Crystal; System; Functional; Remark; Mean metal–ligand bond distance ⟨d⟩ in metal layer 1 numbered from the positive polar face [angstrom]; Mean metal–ligand bond distance ⟨d⟩ in metal layer 2 numbered from the positive polar face [angstrom]; Mean metal–ligand bond distance ⟨d⟩ in metal layer 3 numbered from the positive polar face [angstrom]; Mean metal–ligand bond distance ⟨d⟩ in metal layer 4 numbered from the positive polar face [angstrom]; Mean metal–ligand bond distance ⟨d⟩ in metal layer 5 numbered from the positive polar face [angstrom]; Mean metal–ligand bond distance ⟨d⟩ in metal layer 6 numbered from the positive polar face [angstrom]
a free-standing (0001) film of 10 cation layers cut from wurtzite (P63mc) GaN; 2×2 cell, with 3 × (F⁻ added on the positive face and H⁺ added on the negative face) per 35 Å² cell; r2SCAN+rVV10; not checked against measurements; 1.981; 1.950; 1.949; 1.949; 1.949; 1.948